DFT results

Ba2LaFe3O9 (P-3m1) / vdW-DF-C09 / density of states within about 0.4 eV of the Fermi level 0.337 states/eV per atom / spin polarisation near the Fermi level -41.64 % / largest spin moment on one atom 2.998 μB